First-principles data

bare TiN(100) surface, ordered monolayer of the alcohol C10H5F17O (R-OH → RO* + ½ H2, R = 1H,1H,2H,2H-perfluorodecyl), molecules packed at 3.74 per nm², 2 to a cell | rev-vdW-DF2 (remark: this kind of calculation missed its lab check) | z_max(molecules) − z_max(uncoated surface), excluding H atoms 14.4 Å
O loss from WOF4* to give WF4* and O* on the Si-terminated (112) facet of tetragonal-phase WSi2 already carrying 18.5 W adatoms per nm², supercell area of 1.24 nm² | r2SCAN+rVV10//rev-vdW-DF2 (remark: the same calculation in rev-vdW-DF2 missed its lab check on clean surfaces' barriers; the barrier may be too high, as the path starts above the reactants' lowest state; the surface itself rearranges; the layer is metastable; further bonds break past the saddle) | transition-state energy referenced to the vapour-phase reactant -5.30 eV
monoclinic (P21/c) Hf0.5Zr0.5O2 with N on 3.12% of the anion sites and compensating vacancies on 1.56% of the O sites, clamped to the polar phase's (111) plane at +2% biaxial strain, in its own lowest orientation, one quasi-random Hf16Zr16O61N2 cell | HSE06 on r2SCAN+rVV10 geometries (remark: not checked against measurements) | energy difference from the polar Pca2_1 film, E − E_film(Pca2_1) -15.0 meV per formula unit
gas-phase dissociative electron attachment e⁻ + ZnH(OSiMe3) → ZnH⁻ + OSiMe3 | CCSD(T)//ωB97X-D3(BJ) (remark: not checked against measurements) | thermochemical threshold at 0 K 4.03 eV
amorphous In-Zn mixed oxide with a molar In-to-Zn ratio of 2:1, O atom (bonded to 2 In and 2 Zn at 1.95 to 2.44 Å), non-defective cell, melt-quench realization 8 | r2SCAN with semicore states (remark: such values missed their lab check; a learned potential made the glass) | C_Q (e²qQ/h) of ¹⁷O 1.95 MHz
a-InGaZnO4 at a low density of 5.24 g/cm³, In atom (with a share of the trapped electrons; neighbours O at 2.10, 2.17, 2.20, 2.24 and 2.32 Å; nearest metal In at 2.86 Å; 1.98 Å from the defect) at an O vacancy with one H 2.6 Å away (charge -1; as H on metal; the missing O was bonded to 2 In and 2 Zn; the metals nearest to the vacant site are In at 1.6 Å, In at 2.0 Å, Zn at 2.2 Å, Zn at 2.3 Å and Ga at 3.4 Å) | r2SCAN ΔSCF (remark: not checked against measurements; a learned potential made the glass; metals trap two of the electrons, and in HSE06 such forms are almost never as stable as charge +1; without the cell's charged background, about 0.2 eV higher per unit of positive charge) | In 3d core-level binding energy shift relative to the In average in the defect-free film -0.68 eV
•N≡Al2Ga dangling bond with the N replaced by Se, near the interface of SiO2 on polar-face Al0.25Ga0.75N, 1.0 Å from the SiO2/N-face Al0.25Ga0.75N(000-1) interface (interface 2), on the Al0.25Ga0.75N side | HISS (remark: one site in one model; a metastable level in HSE06; includes a wider rearrangement of the stack; its depth differs with its charge; the same calculation in HSE06 missed its lab check) | (+2/+1) charge transition level above the VBM of Al0.25Ga0.75N 0.83 eV
Mo(C6H6)2 adsorbed on the clean Mo(110) surface, undissociated, 0.89 molecules/nm² | r2SCAN+rVV10 (remark: partly dissociated, with a bond stretched by over 18%) | minimum Mo_ads–Mo_surf bond length 2.53 Å | largest Δr(Mo–C) upon adsorption 1.844 Å | largest change in d(C–C) from the free to the adsorbed molecule 0.100 Å | largest Δr(C–H) upon adsorption 0.037 Å